[r2SCAN] LaMoSbO6 in P2_1/c: density ρ = 5.42 g/cm3, energy relative to competing phases = 46 meV atom⁻¹, cohesive energy Ec = 5.68 eV per atom
[r2SCAN+rVV10] IrAsSe in Pca21: formation energy from the elements = -0.62 eV per atom
[r2SCAN] LiLa2CuO2Te2 in P-4m2: net spin moment = 0.00 μB/atom
[r2SCAN] ordered LiGa0.5Al0.5Ge (112) in P-4m2 (remark: on (112), N next to Al and Li, H to Ge): energy of dissociatively adsorbed NH3 with adjacent fragments, using the r²SCAN functional = -1.61 eV
[HSE06] barium orthoplumbate in Cmce: net spin moment = 0.00 μB/atom
[r2SCAN+U] Ba2CoUO6 in Fm-3m: rigidity modulus = 52 GPa, modulus of elasticity = 137 GPa
[r2SCAN+U] Mn2SiO4 in Pnma, interstitial H: binding energy Eb of one inserted H atom = -1.96 eV, change in cell volume induced by one extra hydrogen atom = 1.5 Å3, Δμ_tot of the cell upon incorporation of a single H atom = 1 μ_B
[HSE06] NaAlTe2 in I4/mcm: calculated smallest direct gap = 2.03 eV, calculated fundamental gap including spin–orbit effects = 1.92 eV
[QSGW with the vertex] KB4CN3 in P-6m2: fundamental gap from vertex-corrected quasiparticle self-consistent GW = 3.35 eV, minimum direct band gap from QSGW with vertex corrections = 3.35 eV
[r2SCAN] Ti3P-type Ta3Ge, dilute Sb solute: heat of solution of antimony on the germanium sublattice = 0.22 eV, enthalpy of solution of Sb substituting for Ge at the solubility limit = 0.88 eV, ΔV per Sb-for-Ge substitution = 7.4 Å3, solute–vacancy binding energy of Sb substituting for Ge = 0.75 eV
[r2SCAN+rVV10] KAgSnTe2 in Pnma, (001) surface: ionisation energy = 3.88 eV
[r2SCAN with independent particles and G0W0's gap, where absorption reaches 1 per μm] zincblende gallium monoarsenide, gap: G0W0, wavelength: 589, thickness: 500: photon energy at which the absorption coefficient reaches 1 μm⁻¹ = 1.52 eV
[r2SCAN+rVV10] Cu2HfI6 (11-1) in Pc: E_surf = 0.20 J m⁻²
[r2SCAN] LaV3O9 in P2_1/m: density ρ = 4.19 g/cm3, energy relative to competing phases = 15 meV atom⁻¹, cohesive energy Ec = 6.18 eV per atom
[HSE06] Mg6Se5S in C2/m: formation energy from the elements = -1.43 eV per atom
[r2SCAN] BaLaGaTaN3 in Cmcm: specific surface energy of the easiest face in its most favourable termination = 0.46 J m⁻², WF of the most easily formed facet in its most stable termination = 1.65 eV